HSE06 gives Ba₂LaRuO₆ [R3̄] ((0001)-plane biaxial strain: -1.5%) (remark: not the ground state) a net magnetization of 0.30 Bohr magnetons per atom.
PBEsol+U predicts that CsRb3Ni2O4 [Amm2] has a net magnetization of 0.40 Bohr magnetons per atom.
rVV10 predicts that copper iron selenide [P4̄m2] (remark: not the ground state) has a net magnetization of 0.86 Bohr magnetons per atom.
r2SCAN+SOC predicts that Ni₃Ag [Pm3̄m] (keeping the Ni₃In lattice) has a net magnetization of 0.45 Bohr magnetons per atom.
r2SCAN0 gives Ni2SiO4 [Fd-3m] (+3% biaxial strain in the (111) plane, other dimensions held) a net magnetization of 0.57 Bohr magnetons per atom.
PBEsol predicts that Ta2W2Co [I4/mmm] (remark: not the ground state) has a net magnetization of 0.13 Bohr magnetons per atom.
r2SCAN predicts that CrZnSn₂O₆ [R3] has a net magnetization of 0.36 Bohr magnetons per atom.
LDA gives ordered MnSb₀.₂As₀.₈ [Immm] a net magnetization of 1.93 Bohr magnetons per atom.
LDA predicts that γ′-Ni₃Ga has a net magnetization of 0.17 Bohr magnetons per atom. Experiment gives Ni3Ga (Pm-3m) a saturation moment per atom of 0.029 μB (doped with 0.1 at.% Fe; printed per Fe atom, magnetization).
BLYP predicts that CaCrMnP2 [I-4m2] (-3% biaxial strain in the (100) plane) has a net magnetization of 0.58 Bohr magnetons per atom.
r2SCAN+rVV10 gives Ir2Ni [P-3m1] (-1% uniaxial strain along [11-20]) a net magnetization of 0.19 Bohr magnetons per atom.
r2SCAN+rVV10 gives FeCo₂PdN [P4/mmm] a net magnetization of 1.33 Bohr magnetons per atom.